Computed values

GaB3N2As2 (Pmm2) by rev-vdW-DF2 => volume 14.0 Å³ per atom